Computed values

zinc-blende GeSi in F-43m, Mg on Si's site, ordered model, charge -2, no free-carrier scattering
functional: r²SCAN + T-matrix and Boltzmann transport
remark: this method missed its lab check on dopants that give free carriers; the change in the bonds probably reaches beyond the atoms calculated; the real, disordered material conducts heat much less well
n_defect for a 10% reduction in κL at room temperature: 2.9e+18 cm^-3
n_defect for a 50% reduction in κL at room temperature: 5e+19 cm^-3

AlN, B(Al), direction-averaged value for charge-neutral defects
functional: HSE06 (partly with r²SCAN force constants) + T-matrix and Boltzmann transport
remark: the same calculation in r2SCAN missed its lab check
n_defect for a 10% reduction in κL at room temperature: 2.9e+19 cm^-3
n_defect for a 50% reduction in κL at room temperature: 4.9e+20 cm^-3

beta-Ga2O3 in C2/m, vacancy on O's site, threefold (two octahedral Ga neighbors) O site, charge +2, no free-carrier scattering, averaged over directions
functional: HSE06 (partly with r²SCAN force constants) + T-matrix and Boltzmann transport
remark: the same calculation in r2SCAN missed its lab check on dopants that give free carriers; the defect's scattering is probably a little low; a lower structure may have been missed; this charge state may not be the stable one
n_defect for a 10% reduction in κL at room temperature: 2.1e+19 cm^-3
n_defect for a 50% reduction in κL at room temperature: 3.5e+20 cm^-3

cubic BP, Hf(B), off-centre Hf configuration with q = +1, phonon–electron scattering omitted
functional: r²SCAN + T-matrix and Boltzmann transport
remark: this method missed its lab check on dopants that give free carriers
n_defect for a 10% reduction in κL at room temperature: 7.6e+17 cm^-3
n_defect for a 50% reduction in κL at room temperature: 1.6e+19 cm^-3

cubic BAs in F4̄3m, P(As), neutral charge state
functional: HSE06 (partly with r²SCAN force constants) + T-matrix and Boltzmann transport
remark: the same calculation in r2SCAN missed its lab check
n_defect for a 10% reduction in κL at room temperature: 9.5e+17 cm^-3
n_defect for a 50% reduction in κL at room temperature: 1.1e+19 cm^-3

bixbyite In2O3 in Ia-3, La on In's site, C2-symmetric In site, neutral
functional: r²SCAN + T-matrix and Boltzmann transport
remark: this method missed its lab check
n_defect for a 10% reduction in κL at room temperature: 7.4e+19 cm^-3

ZnInGaO₄ in R3m, vacancy on O's site, direction-averaged, neutral defects on Zn1In3-coordinated oxygen sites of the ordered structure
functional: HSE06 (partly with r²SCAN force constants) + T-matrix and Boltzmann transport
remark: the same calculation in r2SCAN missed its lab check; the real, disordered material conducts heat much less well; a lower structure may have been missed; this charge state may not be the stable one
n_defect for a 10% reduction in κL at room temperature: 1.4e+19 cm^-3
n_defect for a 50% reduction in κL at room temperature: 3.9e+20 cm^-3

diamond cubic Si in Fd-3m, Zn on Si's site, neutral, 2 unpaired electrons
functional: HSE06 (partly with r²SCAN force constants) + T-matrix and Boltzmann transport
remark: the same calculation in r2SCAN missed its lab check; leaves out scattering by the defect's spin or reorientation; rough, as its electronic state depends on the k-points
n_defect for a 10% reduction in κL at room temperature: 2.7e+18 cm^-3
n_defect for a 50% reduction in κL at room temperature: 5.7e+19 cm^-3

4H-SiC, Sc(Si), 4H phase, silicon k position, q = -1, orientation-averaged, no scattering by free electrons or holes
functional: r²SCAN + T-matrix and Boltzmann transport
remark: this method missed its lab check on dopants that give free carriers; the defect's scattering is probably a little low
n_defect for a 10% reduction in κL at room temperature: 4.4e+18 cm^-3
n_defect for a 50% reduction in κL at room temperature: 9.9e+19 cm^-3

alpha-Al₂O₃ in R3̄c, Ba(Al), orientational average, Ba in an off-center position, net defect charge -1, free-carrier scattering omitted
functional: r²SCAN + T-matrix and Boltzmann transport
remark: this method missed its lab check on dopants that give free carriers; the defect's scattering is probably a little low
n_defect for a 10% reduction in κL at room temperature: 1.4e+19 cm^-3
n_defect for a 50% reduction in κL at room temperature: 2.4e+20 cm^-3

wurtzite BeO in P6₃mc, Liᵢ, +1 charge state, excluding phonon scattering by free carriers, isotropic average
functional: HSE06 (partly with r²SCAN force constants) + T-matrix and Boltzmann transport
remark: the same calculation in r2SCAN missed its lab check on dopants that give free carriers; the defect's scattering is probably a little low
n_defect for a 10% reduction in κL at room temperature: 1.5e+19 cm^-3
n_defect for a 50% reduction in κL at room temperature: 3e+20 cm^-3

GaAs, B(Ga), neutral charge state
functional: HSE06 (partly with r²SCAN force constants) + T-matrix and Boltzmann transport
remark: the same calculation in r2SCAN missed its lab check
n_defect for a 10% reduction in κL at room temperature: 2.2e+19 cm^-3
n_defect for a 50% reduction in κL at room temperature: 3.6e+20 cm^-3

AlAs, Zn(Al), q = -1, without phonon-carrier scattering
functional: HSE06 (partly with r²SCAN force constants) + T-matrix and Boltzmann transport
remark: the same calculation in r2SCAN missed its lab check on dopants that give free carriers; the defect's scattering is probably a little low
n_defect for a 10% reduction in κL at room temperature: 6e+18 cm^-3
n_defect for a 50% reduction in κL at room temperature: 9.4e+19 cm^-3

cubic BN, Mo(B), +1 charge state with 2 unpaired e⁻, excluding scattering by free carriers
functional: r²SCAN + T-matrix and Boltzmann transport
remark: this method missed its lab check on dopants that give free carriers; the defect's scattering is probably a little low; leaves out scattering by the defect's spin or reorientation
n_defect for a 10% reduction in κL at room temperature: 3.2e+18 cm^-3
n_defect for a 50% reduction in κL at room temperature: 5.5e+19 cm^-3

Ge, Alᵢ, q = +1, without phonon-carrier scattering
functional: PBEsol (partly with r²SCAN force constants) + T-matrix and Boltzmann transport
remark: the same calculation in r2SCAN missed its lab check on dopants that give free carriers; from a small supercell, whose images affect the defect strongly; the host's gap nearly or wholly closes in this functional
n_defect for a 10% reduction in κL at room temperature: 1.9e+19 cm^-3
n_defect for a 50% reduction in κL at room temperature: 3.7e+20 cm^-3

GaP, In(Ga), neutral charge state
functional: HSE06 (partly with r²SCAN force constants) + T-matrix and Boltzmann transport
remark: the same calculation in r2SCAN missed its lab check
n_defect for a 10% reduction in κL at room temperature: 4e+18 cm^-3
n_defect for a 50% reduction in κL at room temperature: 8.7e+19 cm^-3

GaSb, Ge(Sb), q = -1, without phonon-carrier scattering
functional: r²SCAN + T-matrix and Boltzmann transport
remark: this method missed its lab check on dopants that give free carriers; the defect's scattering is probably a little low
n_defect for a 10% reduction in κL at room temperature: 6.6e+19 cm^-3
n_defect for a 50% reduction in κL at room temperature: 9.1e+20 cm^-3

C in Fd3̄m, Feᵢ, charge state +1, 1 unpaired electron, free-carrier scattering neglected
functional: PBEsol (partly with r²SCAN force constants) + T-matrix and Boltzmann transport
remark: the same calculation in r2SCAN missed its lab check on dopants that give free carriers; leaves out scattering by the defect's spin or reorientation; from a small supercell, whose images affect the defect strongly
n_defect for a 10% reduction in κL at room temperature: 9.1e+17 cm^-3
n_defect for a 50% reduction in κL at room temperature: 1.2e+19 cm^-3

MgO, Fᵢ, q = -1, without phonon-carrier scattering
functional: PBEsol (partly with r²SCAN force constants) + T-matrix and Boltzmann transport
remark: the same calculation in r2SCAN missed its lab check on dopants that give free carriers; the defect's scattering is probably a little low; may not be converged in the phonon mesh
n_defect for a 10% reduction in κL at room temperature: 1.5e+19 cm^-3
n_defect for a 50% reduction in κL at room temperature: 2.4e+20 cm^-3

cubic AlP, Ge(P), q = -1, without phonon-carrier scattering
functional: r²SCAN + T-matrix and Boltzmann transport
remark: this method missed its lab check on dopants that give free carriers; the defect's scattering is probably a little low
n_defect for a 10% reduction in κL at room temperature: 8.4e+18 cm^-3
n_defect for a 50% reduction in κL at room temperature: 1.3e+20 cm^-3